Computed values

## BaCO3 [C2/m], B_C defect, 25% B
PBEsol results
a: 7.431 Å
lattice parameter b: 5.294 Å
c lattice constant: 8.751 Å
mean dopant-site bond length (CN = 3): 1.366 Å
relative change in volume per atom: 1.268 %